Calculated properties

formula  symmetry  method  average distance from Cl to its 4 nearest neighbors [angstrom]
monoclinic Cl2 O9 Pb2 Ti4  C2/m, No. 12  r2SCAN meta-GGA  2.989